Computed values

compound & space group & functional & result \\
\hline
PdAu & I41/amd & phonons alone in r2SCAN, at 300 K & electron MFP at 300 K from r²SCAN 55.8 nm \\
sulvanite-type Cu3TaS4 & P-43m & r2SCAN & m*_DOS,e 2.95 m₀; minimum directional electron effective mass 1.26 m₀; heaviest principal electron mass 1.26 m₀; interband spacing to the next-higher band at the electron band edge 0.67 eV; valence-band DOS effective mass 2.29 m₀; smallest principal effective mass of holes 0.99 m₀ \\
Lu2PbC & P63/mmc & r2SCAN+rVV10 & maximum directional plasma frequency ωp,max 5.65 eV; range of the plasma energy ħω_p over all directions (highest minus lowest) 4.41 eV \\
Zr5CuPb3 & P63/mcm & r2SCAN & solar absorptance of a flat surface 49 %; −ε1/ε2 at 300 nm 0.00; R(300 nm) 45 %; T_vis (daylight, 10 nm thick film) 25 %; reflectivity difference ΔR between polarisations at λ = 300 nm 2 points; plasma frequency anisotropy ωp,mid/ωp,max along the principal axes 0.43 \\